Simulation summary

SnZnO2 (space group P4mm)
functional: SevenNet-l3i5+D3(BJ) (machine-learned potential)
lowest zone-centre optic mode frequency (negative when imaginary): 136.2 cm^-1

monoclinic NbTaAsP (space group Cm)
functional: SevenNet-l3i5 (machine-learned potential)
lowest zone-centre optic mode frequency (negative when imaginary): 87.33 cm^-1

half-Heusler yttrium palladium bismuthide
functional: BLYP
lowest zone-centre optic mode frequency (negative when imaginary): 115.6 cm^-1

monoclinic PdSeS (space group P21/c)
functional: rev-vdW-DF2
lowest zone-centre optic mode frequency (negative when imaginary): 41.73 cm^-1

orthorhombic titanium molybdenum silicide (TiMoSi2) (space group Pmm2)
functional: LDA
lowest zone-centre optic mode frequency (negative when imaginary): 186.0 cm^-1

hexagonal K6SbBi (space group P-6m2)
functional: PET-MAD-S 1.6 (machine-learned potential)
lowest zone-centre optic mode frequency (negative when imaginary): 35.76 cm^-1

tetragonal intermetallic Fe5Co2Ni3 (space group P4/mmm)
functional: EAM (force field)
lowest zone-centre optic mode frequency (negative when imaginary): 62.12 cm^-1

orthorhombic hafnium titanium zirconium oxide (HfTiZr2O8) (space group Immm), on the lattice of HfTiGe2O8
functional: PET-OMAD-S (machine-learned potential)
lowest zone-centre optic mode frequency (negative when imaginary): -185.0 cm^-1

trigonal intermetallic AgAuSn2 (space group P-3m1)
functional: PBE
lowest zone-centre optic mode frequency (negative when imaginary): 62.31 cm^-1

tungsten molybdenum selenide (WMoSe4), freestanding sheet
functional: PBE
lowest zone-centre optic mode frequency (negative when imaginary): 99.85 cm^-1

Tl2KVF6 (space group Fm-3m)
functional: SevenNet-0 (machine-learned potential)
lowest zone-centre optic mode frequency (negative when imaginary): -86.40 cm^-1

InAlN2 (space group Pmc21)
functional: r2SCAN
lowest zone-centre optic mode frequency (negative when imaginary): 98.54 cm^-1